First-principles data

When monoclinic Ba5Ta2O10 (C2) is calculated with DFT (r2SCAN), the energy of formation is -3.2 eV/atom.
We ran DFT (r2SCAN) on CsHf5N6 (R-3m) and found that its energy of formation is -1.7 eV/atom.
When monoclinic Sr2BiScO6 (P2_1/c) is calculated with DFT (r2SCAN), the energy of formation is -2.7 eV/atom.
We ran DFT (r2SCAN) on monoclinic Tl2OsO5 (P2_1/c) and found that its energy of formation is -1.0 eV/atom.
When orthorhombic LaFe3 (Cmcm) is calculated with DFT (r2SCAN), the energy of formation is 0.2 eV/atom.
We ran r2SCAN+rVV10 on Bi2AsS2 (C2/m) and found that its energy of formation is -0.3 eV/atom.
We ran DFT (r2SCAN) on HoCo2Si2 (I4/mmm) and found that its energy of formation is -0.8 eV/atom.
We ran r2SCAN+D4 on rhombohedral Bi3S4 (R-3m) and found that its energy of formation is -0.3 eV/atom.
When Sr24AgSi7O8 (Pm) is calculated with r2SCAN+rVV10, the energy of formation is -1.5 eV/atom.
We ran DFT (r2SCAN) on Ti2SbTe2 (P63/mmc) and found that its energy of formation is -0.7 eV/atom.
When orthorhombic K2Cu3Ni6O18 (Cmcm) is calculated with DFT (r2SCAN), the energy of formation is -0.9 eV/atom.
When LiBa3Cu5Ag (P21/m) is calculated with DFT (r2SCAN), the energy of formation is 0.0 eV/atom.
When triclinic Cu14Hg6CdIn13BS35 (P1) is calculated with r2SCANh, the energy of formation is -0.6 eV/atom.
We ran DFT (LDA) on tetragonal TaMo2B2 (P4/mbm) and found that its energy of formation is -0.5 eV/atom.
When Nb5Te4 (I4/m) (no spin) is calculated with DFT (r2SCAN), the energy of formation is -0.4 eV/atom.
When Li2GaAlO4 (R-3m) is calculated with hybrid DFT (HSE06), the energy of formation is -2.4 eV/atom.
When rhombohedral Eu3Ni7B2 (R-3m) is calculated with DFT (r2SCAN), the energy of formation is -0.3 eV/atom.
When monoclinic TaNbO5 (Cc) is calculated with r2SCAN+rVV10, the energy of formation is -3.0 eV/atom.
We ran DFT (r2SCAN) on antiperovskite Co3ZnN and found that its energy of formation is -0.1 eV/atom.
We ran r2SCAN0 on monoclinic Cs15Ca16PdI16Br32 (Cm) and found that its energy of formation is -2.1 eV/atom.
When triclinic CuMo2O7 (P-1) is calculated with r2SCAN+U, the energy of formation is -1.7 eV/atom.
When tetragonal CaYNiGa3 (P-4m2) is calculated with DFT-PBEsol, the energy of formation is -0.6 eV/atom.
When β′-YMg7 is calculated with DFT (r2SCAN), the energy of formation is 0.0 eV/atom.
We ran DFT (r2SCAN) on Hf5TiN6 (C2/m) and found that its energy of formation is -1.9 eV/atom.